[r²SCAN] Al-doped ZnSe (F-43m, 6.25% of Zn sites substituted, 1.4×10²¹ cm⁻³), periodic array of neutral dopants, at the undoped r2SCAN lattice (remark: not checked against measurements): SOC-induced change in E_F − E_CBM (undoped host, rigid-band approximation, same electron concentration) = 0.000 eV
[HSE06 on r2SCAN geometries] amorphous indium gallium zinc oxide with an atomic ratio of In:Ga:Zn = 1:3:6, Ga atom (neighbours O at 1.85, 1.93, 2.02 and 2.14 Å; H at 1.60 Å; nearest metal Zn at 2.77 Å; 1.6 Å from the defect) at an O vacancy with one H 3.7 Å away (charge -1; as H on metal; the missing O was bonded to 1 Ga and 3 Zn; the metals nearest to the vacant site are Ga at 1.3 Å, Ga at 1.7 Å, Zn at 2.3 Å, Zn at 3.3 Å and Zn at 3.4 Å) (remark: such values missed their lab check; a learned potential made the glass; metals trap two of the electrons, and in HSE06 such forms are almost never as stable as charge +1; the sign means little, as η is near 1): C_Q(⁷¹Ga) = 23.5 MHz, η (EFG) = 0.98